First-principles data

Task: estimate the DFT-LDA result for As1 Na3 Se4 [I-43m].
Answer: volume 22.9 Å³ per atom

Q: What does PET-OMat-S (machine-learned potential) give for Cd1 Mg1 Mo2 N4 [P-3m1]?
A: The volume is 10.7 Å³ per atom.

Task: estimate the SevenNet-l3i5+D3(BJ) (machine-learned potential) result for As1 F2 O6 P1 Se1 [P3].
Answer: volume 14.0 Å³ per atom

Task: estimate the HSE06 hybrid DFT result for Pb2 Se1 Te1 [Pmm2] (+1.6% [010] uniaxial strain).
Answer: volume 33.0 Å³ per atom

Task: estimate the DFT (PBEsol) result for RhIr7 [Fm-3m].
Answer: volume 14.0 Å³ per atom

Task: estimate the PET-MAD-S 1.6 (machine-learned potential) result for SnSi7 [P-4m2] (+0.5% biaxial strain in the (001) plane).
Answer: volume 21.9 Å³ per atom

Q: What does PET-MAD-S 1.6 (machine-learned potential) give for Al1 P1 S1 Zn1 [R3m] (biaxial ε<sub>∥</sub> = +1%, (10-10) plane)?
A: The volume is 20.3 Å³ per atom.

Task: estimate the PET-OMat-S (machine-learned potential) result for ZrHfNbN3 [P3m1] (-0.75% biaxial strain in the (0001) plane).
Answer: volume 11.5 Å³ per atom